[r2SCAN+U] Ba4NpZr3O12 (Im-3m): Ba-site V_zz = 3.66 ×10²¹ V/m², electric field gradient asymmetry η at the barium nucleus = 0.00, magnitude of C_Q(Ba) = 20.9 MHz, Ba NQR frequency ν_NQR (highest line) = 10.4 MHz, Zr-site V_zz = -5.45 ×10²¹ V/m², electric field gradient asymmetry η at the zirconium nucleus = 0.00